Simulation summary

crystal; symmetry; system; theory; remark; result
Ni3Ga2Al; Cmmm; (010) surface; PET-MAD, on structures that it relaxed and DFT didn't; on (010), C next to Ni, O to Ga and Ni; "CO2 dissociation barrier starting from the gas-phase molecule, with energies and relaxed structures from a machine-learned interatomic potential 0.79 eV; activation energy for CO2* dissociation (ML potential energies and geometries) 0.97 eV; transition-state energy for CO2 dissociation (MLIP energies and geometries) 0.79 eV; MLIP energy of adjacent coadsorbed CO2 fragments (MLIP-relaxed structures) -0.26 eV"
(001) TiPd4Zn3 surface; P21/m; -; PET-MAD, on structures that it relaxed and DFT didn't; on (001), C next to Pd, O to Zn; "CO2 dissociation barrier starting from the gas-phase molecule, with energies and relaxed structures from a machine-learned interatomic potential 0.98 eV; activation energy for CO2* dissociation (ML potential energies and geometries) 1.19 eV; transition-state energy for CO2 dissociation (MLIP energies and geometries) 0.98 eV"